Simulation summary

the reaction Hf(N(CH3)2)3(NH2)(Cp)* → Hf(HN(CH3)2)(N(CH3)2)2Cp(NH)* on Hf/N-terminated HfN(100) by RPBE//rev-vdW-DF2 (remark: a much lower path may exist) -> E_a from the adsorbed reactant 1.04 eV
reaction Rh(acac)(cod)* → Rh(cyclo[CH2CH2CHCHCH2CHCHCH])(acac)* + H* on Rh(211) precovered with 11.2 H per nm², 1.78 nm² cell, acac: acetylacetonate, cod: 1,5-cyclooctadiene by optB88-vdW//rev-vdW-DF2 (remark: the same calculation in rev-vdW-DF2 missed its lab check on clean surfaces' barriers) -> E_a from the adsorbed reactant 0.97 eV
surface reaction CH3CH2CH2C_ads → CH3CH2CHC_ads + H_ads on RuAl(110), Al/Ru termination by optB88-vdW//rev-vdW-DF2 (remark: the same calculation in rev-vdW-DF2 missed its lab check) -> E_a from the adsorbed reactant 0.60 eV
reaction Hdmap* → dmap* + H* on Al-terminated NiAl(100), Hdmap: 1-dimethylamino-2-propanol, dmap: 1-dimethylamino-2-propoxide by optB88-vdW//rev-vdW-DF2 (remark: the same calculation in rev-vdW-DF2 missed its lab check) -> E_a from the adsorbed reactant 0.10 eV, TS energy vs. gas-phase reactant -1.60 eV
the reaction tmeda* → CH3N(CH3)CH2CHN(CH3)CH3* + H* on Co/Si-terminated CoSi2(110), tmeda: tetramethylethylenediamine by RPBE//rev-vdW-DF2 (remark: the reactant is unbound in this method, so this means little) -> E_a from the adsorbed reactant 0.93 eV
splitting of surface-bound Ta(CH3)3(NH)Cl2 into surface-bound Ta(CH3)2(NH)Cl2 and CH3 on the nitrogen-terminated (10-11) face of the epsilon phase of TaN by r2SCAN+rVV10//rev-vdW-DF2 (remark: the same calculation in rev-vdW-DF2 missed its lab check) -> E_a from the adsorbed reactant 0.15 eV
reaction Cu(P(CH3)3)(acac)* → Cu(acac)* + P(CH3)3* on Al-terminated θ-CuAl2(001) precovered with 5.5 CH3 per nm², 1.83 nm² cell, acac: acetylacetonate by optB88-vdW//rev-vdW-DF2 (remark: the same calculation in rev-vdW-DF2 missed its lab check on clean surfaces' barriers; the surface itself rearranges; the layer rearranges into a higher form than its reference, and a lower one may exist; it may split as it lands; the saddle has no imaginary mode on a rigid slab; further bonds break past the saddle) -> E_a from the adsorbed reactant 1.61 eV
H-transfer step from adsorbed Pt(CH3) to the Pt(111) surface, Pt(CH3)* → Pt(CH2)* + H* by r2SCAN+rVV10//rev-vdW-DF2 (remark: the same calculation in rev-vdW-DF2 missed its lab check; the barrier may be too low, as DFT didn't follow the whole path) -> E_a from the adsorbed reactant 0.79 eV
CH3OH* → CH3O* + H* on Mo(321) already carrying 9.0 × 10¹⁴ CO/cm², 1.11 nm² surface supercell by rev-vdW-DF2 (remark: this method missed its lab check on clean surfaces' barriers; the layer has a lower arrangement that the search missed; the layer rearranges into a higher form than its reference, and a lower one may exist; the search may have missed a lower arrangement of the layer) -> E_a from the adsorbed reactant 0.75 eV, transition-state destabilisation relative to the clean surface, both energies referenced to the gas (positive = less stable) 0.30 eV
O-transfer step from adsorbed OC(O)CFO to the Ir(100) surface, OC(O)CFO* → CFC(O)O* + O* by RPBE//rev-vdW-DF2 -> E_a from the adsorbed reactant 1.25 eV
COH* scission to CO* + H* on Si-terminated ZrSi2 (021) (axis convention c < a < b) by rev-vdW-DF2 (remark: this method missed its lab check) -> E_a from the adsorbed reactant 0.49 eV
H loss from SiH3CH3* to give SiH2CH3* and H* on the Si-terminated (111) facet of NiSi2 already carrying 15.6 Ni adatoms per nm², 1.15 nm² surface supercell by r2SCAN+rVV10//rev-vdW-DF2 (remark: the same calculation in rev-vdW-DF2 missed its lab check on clean surfaces' barriers; the top lies below the separated reactants or products) -> E_a from the adsorbed reactant -0.01 eV, reverse E_a relative to isolated adsorbed products 0.28 eV, TS energy vs. gas-phase reactant -1.97 eV
reaction Ni(CH3C(CH2)CH3)Cl* → NiCl* + CH3C(CH2)CH3* on Al-terminated Ni2Al3(10-11) by RPBE//rev-vdW-DF2 -> E_a from the adsorbed reactant 0.52 eV
the reaction Ru(cymene)(chd)* → Ru(cyclo[C(C(CH3)2)CHCHC(CH3)CHCH])(chd)* + H* on Ru(0001) precovered with 5.0 O per nm², 1.59 nm² cell, chd: 1,3-cyclohexadiene, cymene: p-cymene by optB88-vdW//rev-vdW-DF2 (remark: the same calculation in rev-vdW-DF2 missed its lab check on clean surfaces' barriers) -> E_a from the adsorbed reactant 0.81 eV, transition-state destabilisation relative to the clean surface, both energies referenced to the gas (positive = less stable) 0.54 eV
the reaction Mo(CH3NCH2)* → Mo* + CH3NCH2* on Si-terminated Mo5Si3(110) by r2SCAN+rVV10//rev-vdW-DF2 (remark: the same calculation in rev-vdW-DF2 missed its lab check) -> E_a from the adsorbed reactant 1.60 eV
the reaction SiH3CH3* → SiH2CH3* + H* on Si-terminated MnP-type RhSi(011) (axes b < a < c) precovered with 20.2 Rh per nm², 1.58 nm² cell by rev-vdW-DF2 (remark: this method missed its lab check on clean surfaces' barriers; it may split as it lands; the saddle has no imaginary mode on a rigid slab; the saddle is mainly another motion than the bond's breaking; further bonds break past the saddle) -> E_a from the adsorbed reactant 0.01 eV
SiCl-elimination step cyclo[C(CH3)(SiCl)CHCHCHCH]* → (MeCp)* + SiCl* on an Si-terminated HfSi(210) slab (cell axes ordered b < c < a) by optB88-vdW//rev-vdW-DF2 (remark: the same calculation in rev-vdW-DF2 missed its lab check; a lower path, on which other bonds change too, may exist) -> E_a from the adsorbed reactant 0.62 eV
dissociation of adsorbed Ir(CO) into adsorbed Ir and adsorbed CO on Al/Ir-terminated IrAl(110) precovered with 6.8 Al(CH3)/nm², 1.02 nm² surface supercell by r2SCAN+rVV10//rev-vdW-DF2 (remark: the same calculation in rev-vdW-DF2 missed its lab check on clean surfaces' barriers; the barrier may be too high, as the path starts above the reactants' lowest state) -> E_a from the adsorbed reactant 3.08 eV, transition-state destabilisation relative to the clean surface, both energies referenced to the gas (positive = less stable) 0.04 eV
Mo(OH)Cl4* dissociating to MoCl4* + OH* on Mo/Si-terminated tetragonal MoSi2 (110) by optB88-vdW//rev-vdW-DF2 (remark: the same calculation in rev-vdW-DF2 missed its lab check) -> E_a from the adsorbed reactant 0.81 eV
elementary step CH2CC* → CH2* + C2* on Ti5Si3(0001) with mixed Si/Ti termination by rev-vdW-DF2 (remark: this method missed its lab check; the program warned about an electronic state) -> E_a from the adsorbed reactant 1.02 eV
reaction Cu(hfac)(vtms)* → Cu(hfac)* + vtms* on Cu(111), hfac: hexafluoroacetylacetonate, vtms: vinyltrimethylsilane, SiC5H12 by RPBE//rev-vdW-DF2 (remark: only an estimate, as no saddle converged; the reactant is unbound in this method, so this means little) -> E_a from the adsorbed reactant 1.38 eV
SiH3Cl* → SiH3* + Cl* on the Si-terminated TaSi2(10-12) surface with 3.9 N(CH3)2/nm² preadsorbed, 1.53 nm² surface supercell by RPBE//rev-vdW-DF2 (remark: a pose with a barely broken bond is lower; an adsorbed state may be short-lived; the layer rearranges into a higher form than its reference, and a lower one may exist; the reactant is unbound in this method, so this means little) -> E_a from the adsorbed reactant 2.00 eV
surface reaction CH3CH* → CH2CH* + H* over η2-CuAl(001) (Al/Cu termination, b < c < a setting) by r2SCAN+rVV10//rev-vdW-DF2 (remark: the same calculation in rev-vdW-DF2 missed its lab check) -> E_a from the adsorbed reactant 1.19 eV
Ti(CH3)Cl3* dissociation to TiCl3* and CH3* on the Al-terminated Al3Ti(110) surface at a precoverage of 10.7 C nm⁻², 1.4 nm² surface supercell by r2SCAN+rVV10//rev-vdW-DF2 (remark: the same calculation in rev-vdW-DF2 missed its lab check on clean surfaces' barriers; the surface itself rearranges; the layer rearranges into a lower form than its reference; an adsorbed state may be short-lived; it may split as it lands; the layer has a lower arrangement that the search missed; counts from the reactant's rearranged layer; the top may be too high, as its layer is in a higher form than the reactant's; may include a further rebuilding of the surface) -> E_a from the adsorbed reactant 0.66 eV
Cl loss from SiH3Cl* to give SiH3* and Cl* on the Si-terminated (110) facet of Mo3Si already carrying 17.0 O adatoms per nm², 1.35 nm² surface supercell by RPBE//rev-vdW-DF2 (remark: the surface itself rearranges; the layer rearranges into a lower form than its reference; it may split as it lands; the layer has a lower arrangement that the search missed; the barrier may be too high, as the path starts above the reactants' lowest state; counts from the reactant's rearranged layer; the top may be too high, as its layer is in a higher form than the reactant's; the search may have missed a lower arrangement of the layer; may include a further rebuilding of the surface; the reactant is unbound in this method, so this means little) -> E_a from the adsorbed reactant 3.37 eV
the reaction SiH3N(CH3)2* → SiH2N(CH3)2* + H* on Si-terminated tetragonal WSi2(112) precovered with 4.0 N(CH3)2 per nm², 1.24 nm² cell by RPBE//rev-vdW-DF2 (remark: the reactant is unbound in this method, so this means little) -> E_a from the adsorbed reactant 2.18 eV
Cl-transfer step from adsorbed AlHCl2 to the Co(0001) surface, AlHCl2* → AlHCl* + Cl* by rev-vdW-DF2 (remark: this method missed its lab check; a bond is so stretched that an adsorbate may be little more than its pieces; the saddle has no imaginary mode on a rigid slab) -> E_a from the adsorbed reactant 0.01 eV
elementary step AlH(CH3)2* → Al(CH3)2* + H* on the Al/Sc-terminated Al3Sc(111) surface precovered by 2.5 Me-amd nm⁻², 2.03 nm² cell, Me-amd: N,N'-dimethylacetamidinate by r2SCAN+rVV10//rev-vdW-DF2 (remark: the same calculation in rev-vdW-DF2 missed its lab check on clean surfaces' barriers) -> E_a from the adsorbed reactant 0.03 eV, reverse E_a relative to isolated adsorbed products 0.34 eV, TS energy vs. gas-phase reactant -1.87 eV
reaction Pt(CH3)3(Cp)* → Pt(CH2)(CH3)2(Cp)* + H* on Si-terminated PtSi(011) (axes b < a < c) precovered with 5.7 Cl per nm², 1.58 nm² surface supercell by rev-vdW-DF2 (remark: this method missed its lab check on clean surfaces' barriers; the surface itself rearranges; the layer rearranges into a higher form than its reference, and a lower one may exist) -> E_a from the adsorbed reactant 2.75 eV, TS energy vs. gas-phase reactant 2.32 eV
reaction Co(CH3CH(CH2)NC(CH3)NCH(CH3)CH3)* → Co* + CH3CH(CH2)NC(CH3)NCH(CH3)CH3* on Co/Si-terminated CoSi(100) precovered with 15.4 Si per nm², 1.56 nm² surface supercell by RPBE//rev-vdW-DF2 (remark: the surface itself rearranges; the layer rearranges into a higher form than its reference, and a lower one may exist; the layer is metastable) -> E_a from the adsorbed reactant 1.18 eV
chlorine loss from adsorbed Ti(CH3)Cl3 (Ti(CH3)Cl3* → Ti(CH3)Cl2* + Cl*) on the Si/Ti-terminated C54-TiSi2(131) slab with bulk axes a < b < c by optB88-vdW//rev-vdW-DF2 (remark: the same calculation in rev-vdW-DF2 missed its lab check; the barrier may be too low, as DFT didn't follow the whole path; it probably has a faster way to split) -> E_a from the adsorbed reactant 0.17 eV, TS energy vs. gas-phase reactant -2.96 eV
SiCl2N(CH3)2* → SiClN(CH3)2* + Cl* on the Sc/Si-terminated ScSi(010) surface (lattice constants c < a < b) by r2SCAN+rVV10//rev-vdW-DF2 (remark: the same calculation in rev-vdW-DF2 missed its lab check; the saddle has no imaginary mode on a rigid slab) -> E_a from the adsorbed reactant 0.01 eV